Calculated properties

Formula, Space group, System, Method, Remark, Result, experiment
Nb16V15SbO80, Cm, -, r2SCAN meta-GGA, -, theoretical E_gap 2.39 eV, -
(211)-oriented cubic TiNbTc2 surface, Fm-3m, -, r2SCAN+rVV10, -, surface formation energy 3.36 J/m^2, -
cubic ordered Mg0.25Cd0.75Te, P-43m, interstitial silver (Ag_i), r2SCAN+rVV10, -, interstitial silver binding energy -1.97 eV; volume change on inserting one Ag atom 22.7 Å^3, -
(112)-oriented tetragonal LaPd2Sb2 surface, P4/nmm, -, r2SCAN+rVV10, -, E_vac − EF 4.18 eV, -
(001)-oriented tetragonal barium yttrium tantalate surface, -, -, r2SCAN meta-GGA, -, surface formation energy 1.14 J/m^2, -
(100)-oriented α-Pt12Si5 surface, -, -, r2SCAN meta-GGA, -, r2SCAN-calculated hydrogen adsorption energy ΔE_H -0.43 eV; r2SCAN-calculated oxygen adsorption energy ΔE_O 0.52 eV; r²SCAN adsorption energy difference ΔE_H* − ΔE_O* -0.95 eV, -
cubic Cr4SiS8, F-43m, -, r2SCAN meta-GGA, -, theoretical E_gap 1.06 eV, -
(103)-oriented tetragonal CaNi2Si2 surface, I4/mmm, spin-unpolarized, r2SCAN meta-GGA, -, surface formation energy 1.28 J/m^2, -
chalcopyrite magnesium germanium arsenide, -, atoms: as cut, G0W0@r2SCAN, -, theoretical Eg^G₀W₀ 1.59 eV, -
triclinic Y16FeW7O48, P1, -, r2SCAN meta-GGA, the magnetic order is undecided, total magnetic moment per atom 0.06 μB per atom, -
(100)-oriented cubic Sc3AlO surface, Pm-3m, -, r2SCAN+rVV10, -, surface formation energy 1.48 J/m^2, -
monoclinic Ag2SiS3, P21/c, -, r2SCAN+rVV10, -, modulus of rigidity (G) 15 GPa; Young's modulus of elasticity 40 GPa, -
cubic Nb3W, Fm-3m, -, r2SCAN+rVV10, -, total magnetic moment per atom 0.00 μB per atom, -
Mn4FeGe, Cm, "(001) surface, slab: large", r2SCAN meta-GGA, -, r2SCAN-calculated hydrogen adsorption energy ΔE_H -0.56 eV; r2SCAN-calculated nitrogen adsorption energy ΔE_N -1.52 eV; r²SCAN adsorption energy difference ΔE_H* − ΔE_N* 0.96 eV, -
(010)-oriented monoclinic BaV3O8 surface, P21/m, -, r2SCAN+U+rVV10, -, surface formation energy 0.81 J/m^2, -
hexagonal GdRhIn, P-62m, -, r2SCAN meta-GGA, the magnetic order is undecided, total magnetic moment per atom 0.00 μB per atom, -
Sc3Mn4Al4, Immm, -, r2SCAN meta-GGA, -, max. atomic moment 3.59 μ_B; saturation magnetization 0.00 T; unsigned degree of spin polarisation at EF 0.00 %; energetic preference for ferromagnetism over the lowest-lying alternative ordering -82 meV per magnetic atom, -
hexagonal ordered Mn5Ge1.5Si1.5, P-62m, -, r2SCAN meta-GGA, -, compression modulus 130 GPa, -
TiMnBe4, F-43m, -, r2SCAN meta-GGA, -, modulus of rigidity (G) 142 GPa; Young's modulus of elasticity 311 GPa, -
hexagonal V2SiC, P63/mmc, rich: C, r2SCAN meta-GGA, -, "surface energy γ of the lowest-energy face in its most stable termination at the carbon-rich limit 2.05 J/m^2; Φ (lowest-energy face, lowest-energy termination, C-rich limit) 4.10 eV", -
K3GaTe3, P21/c, -, HSE06 hybrid DFT, -, theoretical minimum vertical gap between the valence and conduction bands 2.34 eV; theoretical electronic band gap Eg with SOC included 2.14 eV, -
L12 ScIr3, -, -, r2SCAN meta-GGA, -, volume 15.0 A^3/atom, -
LiNi4Al3, P4/mmm, "(001) surface, no spin", r2SCAN meta-GGA, -, E_vac − EF 2.43 eV, -
monoclinic BaLa3Sc4O11(OH), Pm, -, HSE06 hybrid DFT, -, total magnetic moment per atom 0.00 μB per atom, -
tetragonal Th2MgGa2, P4/mbm, -, r2SCAN meta-GGA, -, compression modulus 76 GPa, -
triclinic sodium metaphosphate, P-1, -, r2SCAN0, -, theoretical minimum vertical gap between the valence and conduction bands 8.49 eV; volumetric mass density 2.71 g/cc; decomposition energy ΔEd (compound minus competing phases) 12 meV/atom, NaPO3 (Pnma): density = 2.49 g/cm³
monoclinic mercurous tungstate, C2/c, -, r2SCAN+rVV10, -, volumetric mass density 9.67 g/cc; decomposition energy ΔEd (compound minus competing phases) -24 meV/atom; atomisation energy per atom 4.55 eV atom⁻¹, -
tetragonal LaCdO, P4/nmm, -, r2SCAN meta-GGA, -, volumetric mass density 6.31 g/cc; decomposition energy ΔEd (compound minus competing phases) 36 meV/atom; Fermi-level density of states 0.35 per eV per atom, -
(201)-oriented monoclinic Ac7Rh5 surface, C2/m, -, r2SCAN meta-GGA, -, surface formation energy 0.72 J/m^2, -
tetragonal Cs3Mg2Cl7, I4/mmm, -, r2SCAN+rVV10, without LO-TO splitting, highest optical phonon frequency at Γ 298 cm-1, -
NaBa3O, P63/mmc, "(10-10) surface, sites: 1", "RPA, on RPBE's structures", -, adsorption energy ΔE_ads of H at the random-phase approximation (RPA) level -0.84 eV, -
(001)-oriented CeCo4B4-type YRh4B4 surface, -, -, r2SCAN meta-GGA, "on (001), nearest to Rh and Y", r2SCAN energy of CH4 fragments coadsorbed on neighboring sites 0.38 eV, -